DFT results

* the aqueous cleavage of the Si-N bond of Si(NHSiH3)3-NH2 (a cluster model of silicon nitride) by water (helped by HF), 3 further explicit waters, etchant at 1 mol/L, an alternative to the lowest path found, associative path: LC-ωPBE-D3(BJ)/SMD//B3LYP-D4 (remark: this method missed its lab check; ωB97M-V's Si-N barriers are far below those from measured etch rates) activation free energy at 25 °C (largest rise from the reactants or any earlier minimum) 81.6 kJ mol⁻¹
* Si(100)-(2×1), with one Cl on each dimer atom, after replacing 5.1 Cl per nm² by F, removal of one surface atom as SiF2(g), 1.18 nm² cell: rev-vdW-DF2//r²SCAN+rVV10 (remark: not checked against measurements; an upper bound) ΔE$_{removal}$ at the most favorable site found, with any ligands drawn from the surface 4.16 eV